At the r2SCAN ΔSCF on r2SCAN+rVV10 geometries level, an O atom (in C3H9HfO3; bonded to C and Hf, and to Hf of the surface; one of 2 alike) of the adsorbed product of the step O-H* + Hf(OMe)4 → O-Hf(OMe)3* + MeOH on hydroxylated m-HfO2(-111) with terminal and bridging OH coverages of 2.3 and 2.3 nm⁻² (θ = 0.76 nm⁻²) (remark: its lab check passed, but had no case like this; the product may have lower forms) shows an O 1s binding energy (referenced to the vacuum level of the adsorbate-free surface, calibrated to one measured line) of 536.93 eV, an O 1s core-level shift with respect to the substrate line of 1.73 eV, an initial-state contribution to the substrate-referenced oxygen 1s binding-energy shift of 0.92 eV and an O 1s final-state shift vs. the substrate line of 0.81 eV.
At the HSE06 ΔSCF on r2SCAN+rVV10 geometries level, a surface O atom (bonded to H and Zr; accepting an H bond from O; 0.8 Å above the adsorbate-free surface's top heavy atom) beside intact adsorbed MeOH on OH-terminated m-ZrO2(-111) (4.5 bridging OH nm⁻²) (θ = 0.75 nm⁻²) (remark: its lab check passed, but had no case like this; a bond of the surface opens) shows an O 1s binding energy (referenced to the vacuum level of the adsorbate-free surface, calibrated to one measured line) of 535.84 eV and an O 1s core-level shift with respect to the substrate line of 1.21 eV.